amorphous SiO2 surface with an OH density of 4.1 nm⁻², reaction O-H* + MoO2Cl2 → O-MoO2Cl* + HCl at a full inhibitor layer of 2,2,6,6-tetramethyl-3,5-heptanedione (enol) (bound by Hthd + OH* → C11H19O2* + H2O; 1.4 per nm²), 1.45 nm² cell, gas at 10 Pa | transition-state theory on HSE06-D3(BJ)//r2SCAN+rVV10 (remark: not checked against measurements; one patch of a glass that a learned potential made; the reference layer relaxed to a lower form; the slab has a lower form; with estimated vibrations) | log10 of the net rate per site in s⁻¹, ignoring competing reactions (250 °C) -1.8 | log10 of the net rate per site in s⁻¹, ignoring competing reactions (400 °C) -1.5 | log10 of the net rate per site in s⁻¹, ignoring competing reactions (550 °C) -1.3
reaction Mo(CO)6⁺(g) → Mo(CO)5⁺(g) + CO(g) | ωB97M-V//ωB97X-D3(BJ) (remark: not checked against measurements; far from the other functionals) | dissociation energy at 0 K 1.46 eV
Ga–O bond cleavage in the gallium silicate cluster model [Ga(OH)3–OSi(OH)3]⁻ by aqueous HCl, 3 further explicit waters, etchant at 1 mol/L, its parts already together, a path on which the metal first binds the new group | LC-ωPBE-D3(BJ)/SMD//B3LYP-D4 (remark: this method missed its lab check; the metal has fewer neighbors than in many solids, so may react far more easily than its film; the metal may hold too few waters; ωB97M-V's barriers on metals are below measured ones; forms with a further bridge, which can be much lower, were left out) | Gibbs energy barrier at 25 °C (largest rise from the reactants or any minimum reached first) 45.4 kJ/mol | log10 of the Eyring rate per bond in s⁻¹ (25 °C, 1 mol/L of preassociated etchant) 4.8
SiO2 on Si(001), Si atom (bonded to 1 F at 1.57 Å and 3 O at 1.60 Å; bonded to the added F; 3.7 Å into the amorphous SiO2 from the interface) at an O dangling bond (backed by one Si) with F in place of the O (charge 0; 3.9 Å into the amorphous SiO2 from the interface) in a stack | HSE06 ΔSCF (remark: atoms' shifts narrowly missed their lab check; one small model of the interface; the frozen core made Si's shifts 12% too large in test molecules) | core-level Si 2p binding-energy shift (relative to the same atom without the defect) 0.66 eV